Calculated properties

AlB2N2P (P3m1); DFT (LDA); calculated band gap 0.0 eV
L21 Co₂CrGa; DFT-r2SCAN; calculated band gap 0.0 eV
PbTiN₂ (P4/nmm), -3.6% biaxial strain in the (100) plane; B3LYP; calculated band gap 1.2 eV
ordered Zr₀.₄Ti₀.₆N (I4/mmm), +1.5% biaxial strain in the (001) plane, other dimensions held; DFT-PBEsol; calculated band gap 0.0 eV
high quartz (SiO₂), +0.5% uniaxial strain along [11-20]; DFT-r2SCAN; calculated band gap 6.3 eV; vs experimental value: unstrained SiO2 (phase not stated): band gap = 9.0 eV (300 K)
rutile HfO₂ (P4₂/mnm); HSE03; calculated band gap 5.3 eV; vs experimental value: HfO2 (phase not stated): band gap = 5.5 eV (approximate)
ordered MoSe₀.₅S₁.₅, two-dimensional structure, +1.6% biaxial strain in its plane; HSE03; calculated band gap 1.9 eV
Li12Au4SO11 (Amm2), +1.5% uniaxial strain along [010], other dimensions held; PBE0@PBE (remark: doubtful: the step to a band edge, which was taken from another method's bands, may not hold here); calculated band gap 3.5 eV
AuNi₃Sn₄ (P2/m); PW91; calculated band gap 0.0 eV
ScInO₃ (R3c), at 12 GPa; AM05; calculated band gap 3.2 eV
VTa2NbO8 (Cmmm), -1% biaxial strain in the (010) plane; DFT-PBEsol; calculated band gap 0.0 eV
ZrSi₇C₈ (P3m1); GLLB-SC; calculated band gap 1.5 eV
InAl₂As₂Sb (Imm2), -1% uniaxial strain along [001]; DFT-HSE06; calculated band gap 1.1 eV
ScPtAgGa (F4̄3m); optB88-vdW; calculated band gap 0.0 eV
Ti₅CN₄ (Immm); DFT-PBE; calculated band gap 0.0 eV
ordered Sn₀.₅Ge₀.₅Te (Cm), -0.5% biaxial strain in the (100) plane; HSE06@PBE (remark: doubtful: the step to a band edge, which was taken from another method's bands, may not hold here); calculated band gap 0.4 eV
LiSbO2 (Pmma), +2% biaxial strain in the (001) plane; DFT-PBE; calculated band gap 1.5 eV
MnAg₂Sn (Fm3̄m), on the lattice of MnRh2Sn; DFT-PBE; calculated band gap 0.0 eV
ordered Ga₀.₅In₀.₅Sb (C2/m); DFT-PBE; calculated band gap 0.0 eV; vs experimental value: Ga0.5In0.5Sb (alloy, F-43m): band gap = 0.34 eV
fluorite CeO₂; DFT-HSE06; calculated band gap 3.6 eV; vs experimental value: band gap = 3.2 eV (approximate value)
CdHgSeTe (Pmm2); PBE+D3; calculated band gap 0.0 eV
Li4AsH (I41/a), -2.25% uniaxial strain along [001], other dimensions held; PW91; calculated band gap 0.9 eV
Ge₅Si (Imm2), +0.75% biaxial strain in the (001) plane; HSE06@PBE; calculated band gap 0.8 eV
Li₃NbS₄ (P4̄3m); DFT-PBEsol; calculated band gap 2.8 eV